DFT results

Task: estimate the HSE06 result for a Se-vacancy complex in diamond cubic Si (charge -1, spin 1/2, about Cs symmetry, nucleus: Si with 4 Si at 2.36 to 2.38 Å, 6.22 Å from the atom with the most spin, mean of 2 alike) (remark: sensitive to the k-mesh).
Answer: net spin on the atom (in its Voronoi cell) 0.015 electrons, net s spin on the atom (in its PAW sphere) 0.002 electrons, net p spin on the atom (in its PAW sphere) 0.006 electrons and net d spin on the atom (in its PAW sphere) 0.001 electrons